Simulation summary

compound & space group & method & volume [Å3/atom] \\
\hline
La4Ir2Pd & C2/m & r²SCAN & 29.5 \\
tetragonal FeGeHSc & P4/nmm, tetragonal & r²SCAN & 12.6 \\